Calculated properties

* Mn2SnF6 (P-31m, #162): HSE max. atomic spin moment ms 4.453 μB
* CsK2RhO2 (I4/mmm, #139): GGA-PBEsol max. atomic spin moment ms 1.086 μB